DFT results

Sb6S4Te5 (Cm) / HSE06+D3(BJ) / calculated band gap 0.71 eV
Na3TaTe4 (R3m) / r2SCAN+D3(BJ)-ATM / calculated band gap 1.06 eV
V3Mo2 (R-3m), (11-20) slab, 8.5 Å thick film / r2SCAN+SOC / calculated band gap 0.00 eV
Ba5Sb4 (Cmce), (001) slab, 4.5 Å thick film / HSE06 / calculated band gap 1.08 eV
Ti3WRu2 (P4/mmm) / PBEsol / calculated band gap 0.00 eV
Sr2Pd2Ga (Fdd2) / SG4 / calculated band gap 0.00 eV
VPt (P4/mmm), (110) slab, 17.0 Å thick film / LDA (VWN) / calculated band gap 0.00 eV
ordered Ca3Ga0.5Al0.5 (I4/mmm) / vdW-DF-cx / calculated band gap 0.00 eV
TaPt (P4/mmm), (110) slab, 9.9 Å thick film / BEEF-vdW / calculated band gap 0.00 eV [lab value: bulk TaPt (phase not stated): band gap 0 eV (a metal, no gap)]
Co3Zn (R-3m), (11-20) slab, 7.5 Å thick film / r²SCAN / calculated band gap 0.00 eV
ScV2Ga4 (I4/mmm) / HSE06 / calculated band gap 0.00 eV
V5Mo3 (P4/mmm), (110) slab, 8.5 Å thick film / r²SCAN / calculated band gap 0.00 eV